Simulation summary

Within DFT-HSE06, trigonal NbW2 intermetallic in P-3m1 is found to have an electronic DOS in a window of about ±0.2 eV centered on the Fermi energy of 0.366 states/eV per atom.
Within DFT-r2SCAN, a monoclinic scandium zirconium phosphide Sc5ZrP6(010) slab in C2/m (16.7 Å thick layer) is found to have an electronic DOS in a window of about ±0.2 eV centered on the Fermi energy of 0.197 states/eV per atom.
A (11-20)-oriented surface of trigonal Co2PtNiCu4 intermetallic in P3m1 (3.8 Å thick layer) was studied in DFT-HSE06, where its electronic DOS in a window of about ±0.2 eV centered on the Fermi energy equals 0.198 states/eV per atom, its spin polarization P close to the Fermi level equals 3.73 % and its maximum site-projected spin moment equals 2.201 μB.
Within DFT-r2SCAN, a tetragonal scandium indium oxide Sc4In2O(001) slab in I4/mmm (7.5 Å thick layer) is found to have an electronic DOS in a window of about ±0.2 eV centered on the Fermi energy of 0.452 states/eV per atom.
Within DFT-PBEsol, a thin (110)-oriented layer of titanium telluride TiTe4 (approximately 14 Å thick) is found to have an electronic DOS in a window of about ±0.2 eV centered on the Fermi energy of 0.288 states/eV per atom.
an orthorhombic zirconium ruthenium palladium silicide Zr2Ru3PdSi3(110) slab in Amm2 (5.3 Å thick layer) was studied in DFT-r2SCAN, where its electronic DOS in a window of about ±0.2 eV centered on the Fermi energy equals 0.533 states/eV per atom.
Within HISS, Sc2RuCo in P4/mmm is found to have an electronic DOS in a window of about ±0.2 eV centered on the Fermi energy of 0.307 states/eV per atom.
Within DFT-HSE06, a (100) film of LaAu2ZnAl (about 8 Å thick, with Si for the outermost Al) is found to have an electronic DOS in a window of about ±0.2 eV centered on the Fermi energy of 0.420 states/eV per atom.
Within rev-vdW-DF2, a rhombohedral ordered InAs0.2Sb0.8(11-20) slab in R-3m (4.2 Å thick layer) is found to have an electronic DOS in a window of about ±0.2 eV centered on the Fermi energy of 0.280 states/eV per atom.
Within optB88-vdW, a (100)-oriented surface of monoclinic RuCu5 intermetallic in C2/m (15.4 Å thick layer) is found to have an electronic DOS in a window of about ±0.2 eV centered on the Fermi energy of 0.525 states/eV per atom.
tetragonal BaYAg2 intermetallic in P4/mmm was studied in DFT-r2SCAN, where its electronic DOS in a window of about ±0.2 eV centered on the Fermi energy equals 0.834 states/eV per atom and its mean Fermi speed equals 4.317 10⁵ m/s.
Within DFT-PBEsol, the (110) surface of TiPdNiAl in F-43m (8.5 Å film) is found to have an electronic DOS in a window of about ±0.2 eV centered on the Fermi energy of 0.761 states/eV per atom.